First-principles data

| Crystal | Theory | Remark | 0 K thermochemical limit for the reaction [eV] |
|---|---|---|---|
| the gas-phase dissociative ionization e⁻ + SbMe3 → SbMe2⁺ + CH3 + 2 e⁻ | PBE0-D3(BJ)//ωB97X-D3(BJ) | not checked against measurements | 9.97 |
| the gas-phase dissociative ionization e⁻ + BCl2(OH) → BCl2 + OH⁺ + 2 e⁻ | PBE0-D3(BJ)//ωB97X-D3(BJ) | not checked against measurements | 19.08 |